Task: estimate the LAK on r2SCAN geometries result for an O atom (bonded to 1 In and 2 Zn; 3.63 Å from the defect) at an O vacancy (charge +2; the missing O was bonded to 2 In, 1 Ga and 1 Zn; nearest metals In at 2.3 Å, Zn at 2.5 Å, Ga at 2.8 Å, In at 2.8 Å and Ga at 3.0 Å) in amorphous multicomponent oxide with In, Ga and Zn cations in a mole ratio of 1:1:2 (remark: such values missed their lab check; a learned potential made the glass).
Answer: quadrupole coupling C_Q of ¹⁷O 3.66 MHz

Q: What does r2SCAN give for interstitial O near the interface of amorphous Hf0.5Zr0.5O2 on amorphous SiO2 (5.8 Å into the amorphous Hf0.5Zr0.5O2 from interface 2, bonded to 2 O at charge +2, bonded to 1 Hf + 2 Zr at charge -2) (remark: one site in one model; a metastable level in HSE06; the glass itself may hold the carrier; the defect moves or rebonds away from this site; not converged with the cell's size; its depth differs with its charge; the same calculation in HSE06 missed its lab check)?
A: The transition level above valence band of amorphous Hf0.5Zr0.5O2 (-1/-2) is 0.59 eV.

Task: estimate the HSE06 on r2SCAN geometries result for an O atom (bonded to 2 In and 1 Zn; 3.68 Å from the defect) at an O vacancy (charge +2; the missing O was bonded to 1 In and 3 Zn; nearest metals Zn at 1.9 Å, Zn at 2.3 Å, Zn at 2.4 Å, In at 2.5 Å and In at 3.3 Å) in amorphous In-Zn oxide (In:Zn = 2:1) (remark: such values missed their lab check; a learned potential made the glass).
Answer: quadrupole coupling C_Q of ¹⁷O 4.69 MHz

Task: estimate the rev-vdW-DF2//r2SCAN+rVV10 result for the reaction I(g) → I(surface) on I/Ge(100), coverage 9.4 I nm⁻², adsorbed on the clean p(2×2) buckled-dimer reconstruction (periodic surface cell, 1.28 nm² in area) (remark: r2SCAN+rVV10 missed its lab check on metals; a rebuilt layer, which a real surface needn't reach).
Answer: mean reaction energy (from zero up to this coverage) -2.16 eV

Q: What does r2SCAN give for Nb<sub>5</sub>B<sub>6</sub> in Cmmm (cell chosen so that a < b) (remark: not checked against measurements)?
A: The ballistic conductance per area (across the (111) plane) is 0.584 ×10¹⁵ S/m² and the ballistic conductance per area (mean over all planes) is 0.596 ×10¹⁵ S/m².

Q: What does r2SCAN give for an O atom (bonded to 2 In, 1 Ga and 1 Zn; 3.24 Å from the defect) at an O vacancy holding one H (charge -1; as H on metal; the missing O was bonded to 1 In and 2 Ga; nearest metals Ga at 1.7 Å, Ga at 1.8 Å, In at 2.4 Å, Zn at 2.8 Å and Zn at 3.2 Å) in InGaZnO<sub>4</sub> with an amorphous structure (remark: not checked against measurements; a learned potential made the glass; metals trap two of the electrons, and in HSE06 such forms are almost never as stable as charge +1; without the cell's charged background, about 0.2 eV higher per unit of positive charge; with the core hole its sign may differ)?
A: The initial-state O 1s binding-energy shift (relative to its element's mean in the defect-free film) is 0.01 eV and the initial-state O 1s binding-energy shift (relative to the same atom without the defect) is 0.05 eV.

Q: What does transition-state theory on RPBE with r2SCAN+rVV10's prefactor give for a single H adatom on Ag(110) (remark: the same calculation in r2SCAN+rVV10 missed its lab check on barriers; only a scale, as the barrier is under 3 kT)?
A: The rate per path of hopping in the easiest direction (400 °C) is 1.5e+12 s⁻¹.

Task: estimate the DD-r2SCAN result for a substitutional vanadium impurity at the Hf site in HfSiO<sub>4</sub> in I4<sub>1</sub>/amd (N↑ − N↓ equivalent to 0 μB at q = +1 and 1 μB at q = 0) (remark: such barriers missed their lab check, and real ones can be far lower).
Answer: classical capture barrier from the configuration-coordinate curves (hole capture at charge 0) 0.09 eV and Marcus capture barrier (hole capture at charge 0) 0.07 eV

Q: What does r2SCAN give for a Ga atom (bonded to 4 O; 3.99 Å from the defect) at an O vacancy holding one H (charge +1; as H on metal; the missing O was bonded to 1 In, 1 Ga and 1 Zn; nearest metals Zn at 2.0 Å, Ga at 2.0 Å, In at 2.9 Å, Ga at 3.1 Å and Ga at 3.2 Å) in amorphous multicomponent oxide with In, Ga and Zn cations in a mole ratio of 1:2:1 (remark: not checked against measurements; a learned potential made the glass; without the cell's charged background, about 0.2 eV higher per unit of positive charge; with the core hole its sign may differ)?
A: The initial-state Ga 1s binding-energy shift (relative to its element's mean in the defect-free film) is 0.47 eV and the initial-state Ga 1s binding-energy shift (relative to the same atom without the defect) is 0.10 eV.

Task: estimate the HSE06-D3(BJ)//r2SCAN+rVV10 result for the etch step (*NH)(*O)SiF2 + HF(g) + H2O(g) → (*O)SiF3···*NH2 + H2O(g) (HF adding across the Si-N back bond, with H2O as the proton's relay; once the site has reacted with 1 HF) on amorphous Si2N2O with 1.7 NH2, 3.4 OH and 3.4 NH per nm² (at the Si that starts bonded to F at 1.58, F at 1.60, O at 1.62 and N at 1.68 Å, 1.18 nm² cell) (remark: r2SCAN+rVV10 missed its lab check on barriers; a higher saddle may lie on the way; a lower path may exist; its edge-sharing tetrahedra may be unusually reactive; one patch of a glass that a learned potential made; one site of one small amorphous model; the surface is metastable, as it has a lower form).
Answer: activation barrier (from the adsorbed state) 1.77 eV

Q: What does r2SCAN give for an O atom (bonded to 3 Ga; 3.15 Å from the defect) at an O vacancy (charge +2; the missing O was bonded to 3 Ga; nearest metals Ga at 2.1 Å, Ga at 2.6 Å, Ga at 2.7 Å, Ga at 2.9 Å and Ga at 3.8 Å) in amorphous Ga-Zn mixed oxide with a molar Ga-to-Zn ratio of 5:1 (remark: such values missed their lab check; a learned potential made the glass; includes a lasting rearrangement of the glass)?
A: The quadrupole coupling C_Q of ¹⁷O is 4.31 MHz and the field-gradient asymmetry η is 0.39.

Q: What does r2SCAN-D4//ωB97X-D3(BJ) give for the gas-phase dissociative electron attachment e⁻ + CoCl2(NCMe) → CoCl(NCMe)⁻ (rearranged) + Cl (NCMe: acetonitrile) (remark: not checked against measurements)?
A: The thermochemical threshold energy at 0 K is 2.07 eV.